DFT results

| Formula | Symmetry | System | Functional | Remark | Result |
|---|---|---|---|---|---|
| Cs5F4Cl | C2/m | - | r2SCAN+SOC | - | theoretical band gap 5.70 eV |
| B2 AlPd | - | point defect Mo_Pd, on 1 of 16 sublattice sites | HISS | - | density of electronic states g(E) within roughly 0.4 eV on either side of the Fermi level 0.277 states/eV per atom |
| MoRh2Al | P4/mmm | neutral Mo vacancy, 32-atom cell | hybrid DFT (HSE06) | - | density of electronic states g(E) within roughly 0.4 eV on either side of the Fermi level 0.378 states/eV per atom |
| Zn3Zr | P6_3/mmc | neutral point defect Zn_Zr, supercell of 24 atoms, under zinc-rich conditions | DFT (LDA) | doubtful: it includes the strain energy of another functional's geometry | formation enthalpy 1.10 eV |
| SnMnY2O6 | R3 | neutral point defect V_Sn, vs. pure elements, 40 atoms/cell | DFT (r2SCAN) | - | formation enthalpy 2.35 eV |
| SnInZr | Cmcm | - | DFT (PBEsol) | - | theoretical band gap 0.00 eV |
| In2ZnPd3 | P4/mmm | point defect Ni_Pd (next to 4 In, 6 Pd and 4 Zn), on 1 of 12 sublattice sites | DFT (PBEsol) | - | density of electronic states g(E) within roughly 0.4 eV on either side of the Fermi level 0.390 states/eV per atom |
| AuTa14S2 | R-3 | point defect Cl_S, on 1 of 4 sublattice sites | DFT (r2SCAN) | - | density of electronic states g(E) within roughly 0.4 eV on either side of the Fermi level 0.639 states/eV per atom |
| NaCaClBr2 | Cmcm | (100) surface, 6.2 Å film | r2SCAN+D3(BJ) | - | ionization energy 5.94 eV |
| HgPbSSe | P3m1 | - | hybrid DFT (HSE06) | - | theoretical widest band gap in the vicinity of the Fermi level 1.431 eV; theoretical gap between the highest occupied and lowest unoccupied levels 1.431 eV |
| ZrAgAl | - | (001) film, about 11 Å thick (on the ordered crystal's own axes), with Au for the outermost Ag | DFT (PBEsol) | - | average nearest-neighbor distance ⟨dNN⟩ 2.704 Å; distance between the outermost atomic planes 9.047 Å; dNN between a substituted site and the rest of the film 2.710 Å |
| (110) Heusler SnPd2Er surface | - | slab thickness = 4.7 Å | DFT (PBEsol) | - | surface energy 0.90 J/m² |